Simulation summary

compound & system & theory & remark & IR intensity per cell with the field normal to the surface [km/mol] \\
\hline
Si(001)-(2×1) surface covered with adsorbed hydrogen & band of the Si-H stretch of SiH bonded to three Si (one mode per cell) at the reacting site after the step BH3(g) + H* → BH2* + H2(g) (at a surface Ge atom next to Si), 2.4 nm² cell & rev-vdW-DF2 & not checked against measurements; the product may have lower forms & 10 \\